HfZrSi₂O₈ [C2/m, monoclinic] by PBE+D3(BJ) => volume 12.5 Å³/atom
ZrRuGe2Si2 [C2] by MACE-MPA-0 (machine-learned potential) => lowest optical phonon at the zone centre (negative if imaginary) -25.18 cm⁻¹
sellaite (magnesium difluoride), biaxially strained by -2% in the (001) plane by SevenNet-0 (machine-learned potential) => energy relative to the unstrained cell 4.892 meV/atom, mean in-plane stress, positive in tension -3.586 GPa
Cu2Cd2N [P4/mmm] by LAK => density of states within about 0.2 eV of the Fermi level 0.374 states/eV per atom
GeSe, sheet, +1.2% uniaxial strain along a shortest lattice vector by LDA (remark: without LO-TO splitting) => highest zone-center phonon frequency 236 cm-1
10H-zinc(II) sulfide by r2SCAN => formation energy -1.00 eV/atom; vs observed: ZnS (phase not stated): formation enthalpy -202.9 kJ/mol (298 K)
Co2Al5 [P63/mmc], +2.4% biaxial strain in the (0001) plane, other dimensions held by MEAM (force field) => energy relative to the unstrained cell 10.90 meV/atom, mean in-plane stress, positive in tension 4.848 GPa
NiPt₃Ge₂Si₂ [Pm, monoclinic] by PBE => formation energy -0.53 eV/atom
lanthanum manganese oxide [Pm3̄m, cubic], external pressure of 12 GPa by LDA => calculated band gap 0.00 eV; vs observed: LaMnO3 (Pnma): band gap 1.1 eV (approximate, p-type)
V₂TaMoSi₄ [Pmm2, orthorhombic] by r2SCAN => volume 14.1 Å³/atom
Zn₄SSe₂Te [Pmm2, orthorhombic], -2% strain applied along the [100] axis by vdW-DF-cx => mean electron effective mass 0.11 m_e
Ge₂CO₂, two-dimensional structure, isotropic in-plane strain of -3% by PBEsol => energy relative to the unstrained cell 22.05 meV/atom, mean in-plane stress, positive in tension -6.295 N/m
CuPt-ordered Ga2PAs [R3m] by PET-OMat-S (machine-learned potential) => bulk modulus 66 GPa
zinc tin trioxide [R32, rhombohedral], biaxially strained by -3.6% in the (0001) plane by rigid-ion Morse (force field) => volume 10.6 Å³/atom
Ba2ZrHfO6 [P4/mmm], on the lattice of Ba2ZrTiO6 by vdW-DF-C09 => mean electron effective mass 0.46 m_e
Pt2NiCu9 [P4/mmm], -2% biaxial strain in the (110) plane by EAM (force field) => volume 11.4 Å³/atom